First-principles data

Formula	Space group	Method	Result
RbInO	C2/m, #12	r²SCAN	magnetization M 0.00 μB/atom
L12 MnPt3	Pm-3m	G0W0 from PBEsol	PBEsol+G0W0 quasiparticle lifetime of electrons 2 eV above the Fermi level 5.1 fs; electron λ_inel (2 eV, G₀W₀ on PBEsol) 1.6 nm; electron λ_inel (5 eV, G₀W₀ on PBEsol) 1.6 nm; hole lifetime at 2 eV (G0W0 on PBEsol) 3.2 fs; hot-hole inelastic scattering length at 2 eV by G0W0 starting from PBEsol 1.2 nm; majority-to-minority electron IMFP ratio λ↑/λ↓ at 2 eV from G₀W₀ with a PBEsol starting point 6.2